Simulation summary

With PBEsol, we obtain for Sr2PtPd3 in R-3m a K0 of 106 GPa.

Calculations on Mg2PtRhCu4 in I4/mmm with PET-OMat-S (machine-learned potential) yield a K0 of 125 GPa.

With PBEsol, we obtain for tetragonal SiS2 in I-42d a K0 of 27 GPa.

With PBEsol, we obtain for IrSiTe in P21/c a K0 of 149 GPa.

With PET-OMat-S (machine-learned potential), we obtain for YAgSn2S4 in P2/m a K0 of 59 GPa.

Calculations on Bi2InSbSe6 in Pm with PBEsol yield a K0 of 30 GPa.

With rVV10, we obtain for BiSb3Se2Te4 in Pm a K0 of 35 GPa.

With PET-OMAD-S (machine-learned potential), we obtain for ordered Mg0.5Cd2.5Zn2Sn in I4/mmm a K0 of 61 GPa.